InGaZnO4 (amorphous, low density, 5.53 g/cm³), metal with a share of the trapped electrons at an O vacancy holding one H (charge -1; with two electrons trapped on metals) / HSE06 on r2SCAN geometries (remark: such values missed their lab check; a learned potential made the glass; some sites may ionize in a larger cell; some sites aren't minima in HSE06; some sites include a lasting rearrangement of the glass; most sites are probably less stable than at charge +1) / average absolute value of e²qQ/h (C_Q) for ⁶⁷Zn at 10 such sites occupied by zinc 34.2 MHz / ⁶⁷Zn C_Q magnitude (min of 10 Zn sites) 18.3 MHz / maximum magnitude of the ⁶⁷Zn quadrupolar coupling constant C_Q over 10 sites where that atom is Zn 51.2 MHz / 1σ dispersion in the magnitude of C_Q (e²qQ/h) for ⁶⁷Zn over 10 zinc sites 10.2 MHz
free-standing 2H-WSe2 monolayer containing Cl_Se next to V_Se in the opposite Se sublayer / rev-vdW-DF2 (remark: a lower bound, as the guest's own compounds aren't counted; not checked against measurements) / neutral dopant formation energy in W-rich conditions with Cl2(g) as the Cl reference 1.62 eV / neutral dopant formation energy in Se-rich conditions with Cl2(g) as the Cl reference 3.10 eV
reaction Ti(HN(CH3)2)(N(CH3)2)(NH)* → Ti(N(CH3)2)(NH)* + HN(CH3)2* on N/Ti-terminated TiN(100) / harmonic transition-state theory on rev-vdW-DF2 (remark: this method missed its lab check on barriers) / 200 °C forward rate constant, log10(k/s⁻¹) 4.9 / 300 °C forward rate constant, log10(k/s⁻¹) 6.2 / 400 °C forward rate constant, log10(k/s⁻¹) 7.1 / log10 of the reverse rate coefficient in s⁻¹ per surface site at 300 °C, for unit coverages of the reacting species 7.9
perovskite SrTiO3:La,Al (1 La_Sr + 1 Al_Ti per 4 f.u.), lowest arrangement found, (110) film clamped to the lattice of SrRuO3, space group P1, pseudocubic axes a ≤ b / r2SCAN+rVV10 (remark: not checked against measurements; functionals disagree on how polar it is; for one orientation of the dopants; its symmetry isn't settled; omits the quantum motion that keeps real SrTiO3 non-polar; includes local shifts around the defects) / avg. Ti polar shift ∥ a 0.010 Å / mean polar off-centring of titanium along the b axis 0.002 Å / average c-axis polar displacement of titanium atoms 0.007 Å